crystal & symmetry & system & method & remark & result \\
\hline
the Σ3 (77-8)/(-1-14)[1-10] asymmetric tilt grain boundary in bcc Ta & - & - & r2SCAN + Landauer transport & this method missed its lab check; may not be converged & areal resistance 0.452 fΩ m²; mean electron reflectance with the (77$\bar{8}$) grain as the incident side 43.4 %; mean electron reflectance with the ($\bar{1}$$\bar{1}$4) grain as the incident side 44.6 %; Landauer conductance per unit area 0.9723 ×10¹⁵ S/m² \\
free-standing (110) slab of tetragonal (P42/nmc) HfO$_{2}$ with 6 cation layers & - & Miller indices referred to a 3.6 × 3.6 × 5.2 Å cell, 2 NH$_{3}$ adsorbed per 26 Å² surface cell on each side & LDA on r2SCAN+rVV10 geometries & not checked against measurements; the film left that phase as it relaxed, and what it became depends on the search; the phase may yet survive in DFT; the bare film was held to its symmetry & reaction energy per NH$_{3}$ taken up by the bare film (negative if exothermic) -1.802 eV \\
gaseous CrO & - & name: chromium monoxide & binary-encounter-Bethe (BEB) theory on Hartree-Fock orbitals with an ωB97M-V threshold & not checked against measurements; Hartree-Fock's electronic state may differ from DFT's & maximum total electron ionization cross section σ$_{max}$ 4.78 Å²; electron energy at the ionization cross section maximum 87 eV \\
incorporated water (one molecule, as H2O or two hydroxyls) in InGaZnO$_{4}$ glass cooled at 270 K ps⁻¹ & - & at a site beside a void where it rests at charge 0 as two hydroxyls, with O bonded to Ga at 1.97 Å, In at 2.31 Å, In at 2.33 Å, and O bonded to Ga at 1.94 Å, In at 2.22 Å & HSE & a learned potential made the glass; not checked against measurements, and a related check on crystals missed; one site in one model & relative energy of the two-OH form (intact molecule taken as zero) -0.46 eV \\
loss of one I atom from adsorbed SiClI to the surface, forming SiCl* and I*, on Si-terminated NbSi$_{2}$(10$\bar{1}$2) & - & - & rev-vdW-DF2 & the saddle has no imaginary mode on a rigid slab; the surface itself rearranges & Si–I distance in the transition state, breaking bond 3.04 Å; net atomic Bader charges summed over the adsorbate in the transition state -0.42 e; zero-point vibrational energy correction to the forward reaction barrier 0.00 eV \\
Ni(iPr-amd) adsorbed on Al/Ni-terminated NiAl(110) & - & iPr-amd: N,N'-diisopropylacetamidinate & rev-vdW-DF2 & this method missed its lab check & formation energy taking Ni(s), CH$_{4}$(g), NH$_{3}$(g) and H$_{2}$(g) as the reference states 6.10 eV \\
initially bare anatase TiO2(101), after replacing 1.7 O per nm² by S & - & 1.16 nm² slab cell & RPBE//r2SCAN+rVV10 & - & shift of the vacuum level from the unmodified surface, relative to the potential deep in the slab 0.34 eV \\
neodymium-doped HfO$_{2}$ in the polar Pca2_1 phase, Nd on 6.25% of cation sites with compensating V_O on 1.56% of O sites & - & fully relaxed, one Hf$_{30}$Nd$_{2}$O$_{63}$ special quasirandom structure (SQS), single-domain, x_1 along the long axis and x_3 along P, with P referenced to fluorite & r2SCAN+rVV10 & not checked against measurements & piezoelectric modulus d$_{33}$ -2.5 pm/V; piezoelectric modulus d$_{31}$ -2.5 pm/V; piezoelectric modulus d$_{32}$ -2.2 pm/V; piezoelectric modulus d$_{15}$ -2.9 pm/V; piezoelectric modulus d$_{24}$ 6.5 pm/V; d33,f piezo coefficient of a clamped thin film (c-axis direction) -4.00 pm/V \\
Mo(110), with half a layer of O in threefold hollows (2×1) & - & O atom (bonded to H and C, and to 2 Mo of the surface) of intact adsorbed iPrOH, coverage 0.89 per nm² & r2SCAN ΔSCF on r2SCAN+rVV10 geometries & - & O 1s binding energy (referenced to the Fermi level, calibrated to one measured line) 533.61 eV \\
[CeCl(H2O)7]²⁺(aq) & - & dodecahedral, doublet & B3LYP-D4/C-PCM with no outer waters & - & highest harmonic vibrational frequency 3837 1/cm \\
unsupported (010) nanosheet comprising 6 cationic layers of m-Hf$_{0.5}$Zr$_{0.5}$O$_{2}$ (P21/c) & - & alternating Hf/Zr layers, coverage of 2 HF per 27 Å² surface cell on each side & one-shot HSE06 on r2SCAN+rVV10 orbitals and geometries & not checked against measurements; sensitive to the arrangement of H & ionization potential change ΔI compared with the bare slab (bulk valence band top to vacuum level, both faces averaged) -0.58 eV \\
cyclo[CH(SiH3)CHCHCHCH] adsorbed on Sc/Si-terminated ScSi(010) (axes c < a < b) & - & - & detailed balance with unit sticking on rev-vdW-DF2 & this method missed its lab check on binding energies; the program warned about an electronic state & log10 of the rate constant for desorption in s⁻¹ at 200 °C -5.1; log10 of the rate constant for desorption in s⁻¹ at 300 °C -1.0; log10 of the rate constant for desorption in s⁻¹ at 400 °C 1.8 \\
tetragonal P42/nmc HfO$_{2}$ with Sn substituting 6.25% of the cations & - & epitaxially strained to the (111) plane of the polar phase at 0% biaxial strain, in its own lowest-energy orientation, single Hf$_{30}$Sn$_{2}$O$_{64}$ SQS & LDA & the same calculation in r2SCAN+rVV10 missed its lab check & mean static dielectric constant at fixed strain 59.3; out-of-plane static dielectric constant (constant strain, fourfold axis ~55° from the surface normal) 65.0; lowest principal static κ at fixed strain 18.4; median principal value of the static relative permittivity tensor, constant strain 70.9; greatest principal value of the static relative permittivity tensor at zero strain change 88.6 \\
gaseous CoMe(CO)3 & - & name: tricarbonyl(methyl)cobalt & ωB97M-V without VV10//ωB97X-D3(BJ) & a ground state's spin is unsure & μ$_{tot}$ 0.53 D \\
Si-O bond-breaking step for hydridosilsesquioxane (cluster model SiH$_{2}$(OSiH$_{3}$)-OSiH$_{3}$) reacting with F⁻ in water & - & associative attack at 1 molar etchant, with 3 more water molecules included explicitly & r2SCAN-D4/SMD//B3LYP-D4 & this method missed its lab check; the change with temperature is unreliable; rough, as its top isn't a saddle & log10 of the Eyring rate constant per bond (s⁻¹) at 80 °C and 1 M etchant -7.0 \\
amorphous SiOCN (hydrogen content 11 at.%, cell composition Si$_{40}$O$_{40}$N$_{18}$C$_{10}$H$_{14}$) & - & one NO molecule & transition-state theory on r2SCAN on r2SCAN+rVV10 geometries & not checked against measurements; the glass is a bond-switching model; the search can miss sites where the gas takes an electron or reacts; uncertain by an order of magnitude or more; a real film may be far more permeable; in some cells the top is approximate, as no saddle converged, or the gas only turns or shifts at the saddle & median log10 gas permeability over 5 cells (mol·m⁻¹·s⁻¹·Pa⁻¹, dilute limit, 200 °C) -22.8; median log10 gas permeability over 5 cells (mol·m⁻¹·s⁻¹·Pa⁻¹, dilute limit, 400 °C) -20.5 \\
non-crystalline Al$_{2}$O$_{3}$ with 7.2 surface OH groups per square nanometer & - & reaction OH* + FC6H4NH2 → C6H5FN* + H2O, 10 Pa gas pressure, 1.11 nm² cell & transition-state theory on r2SCAN+rVV10 & not checked against measurements; one patch of a glass that a learned potential made; the slab has a lower form & Arrhenius activation energy for desorption of the gaseous product at 250 °C 0.40 eV; log10 of the pre-exponential factor for product desorption in s⁻¹ at 250 °C 15.5; log10 k$_{des}$ (k$_{des}$ in s⁻¹) for the gaseous product at 250 °C 11.7 \\
reactant complex of the gas-phase abstraction CuI + CH3 → Cu + CH3I & - & S = 1/2 & PBE0-D3(BJ)//ωB97X-D3(BJ) & not checked against measurements & ΔH(298 K) relative to separated reactants -114.0 kJ mol⁻¹ \\
formation of Mo(NH$_{2}$)F* and F* from Mo(NH$_{2}$)F$_{2}$* on the Mo/N-terminated β-Mo$_{2}$N(001) slab & - & - & harmonic transition-state theory on RPBE//rev-vdW-DF2 & - & log10 of the forward rate coefficient in s⁻¹ at 200 °C 7.2; log10 of the forward rate coefficient in s⁻¹ at 300 °C 8.2; log10 of the forward rate coefficient in s⁻¹ at 400 °C 8.8; log10 k$_{b}$ (s⁻¹ per site, unit coverages) at 300 °C 8.2 \\
a-In$_{2}$O$_{3}$:H_i & - & - & HSE06 (relaxed in HSE06) & a learned potential made the glass; not checked against measurements; some of its traps are shallow in r2SCAN, and may ionise in a larger cell & s.d. over sites of ΔE(hydride → OH next to two trapped electrons) for q = -1 0.48 eV \\
Hf$_{5}$Sn$_{4}$ & P6$_{3}$/mcm & at the r2SCAN equilibrium geometry & LAK & - & Fermi velocity averaged over the Fermi surface 4.70 ×10⁵ m/s \\
WCl* + H* → W* + HCl* on the silicon-terminated (112) surface of tetragonal WSi$_{2}$ & - & - & harmonic transition-state theory on r2SCAN+rVV10//rev-vdW-DF2 & the same calculation in rev-vdW-DF2 missed its lab check on barriers; only an estimate, as no saddle converged & log₁₀(k$_{1}$/s⁻¹), forward step, per site with θ = 1 for each adsorbed reactant, T = 200 °C -18.9; log₁₀(k$_{1}$/s⁻¹), forward step, per site with θ = 1 for each adsorbed reactant, T = 300 °C -13.1; log₁₀(k$_{1}$/s⁻¹), forward step, per site with θ = 1 for each adsorbed reactant, T = 400 °C -9.1; log10 k$_{b}$ (s⁻¹ per site, unit coverages) at 300 °C 12.7 \\
Ba-doped SrTiO$_{3}$ perovskite (1 Ba replacing Sr per 4 f.u.) & - & (110) epilayer, in-plane strain ε$_{∥}$ = +2%, space group Pm, pseudocubic a ≤ b & GGA-PBEsol & not checked against measurements; for one orientation of the dopants; the cell is polar, so this may be a frozen ferroelectric's response; omits the quantum motion that keeps real SrTiO3 non-polar; includes local shifts around the defects & P$_{ionic}$ from formal oxidation states 25.7 μC cm⁻² \\
monoclinic (P21/c) Hf0.5Zr0.5O2 with Nd on 18.8% of the cation sites and compensating vacancies on 4.69% of the O sites & - & stress-free, one quasi-random Hf13Zr13Nd6O61 cell & r2SCAN+rVV10 & not checked against measurements; a more distorted form of the stress-free monoclinic phase is lower & mean high-frequency relative permittivity 4.59 \\